1. Rb2BaCd2Se3S [Cm]: AM05 (remark: doubtful: it includes the strain energy of another functional's geometry) mixing enthalpy with respect to C2/m Rb2BaCd2Se4 and C2/m Rb2BaCd2S4 6.256 meV atom⁻¹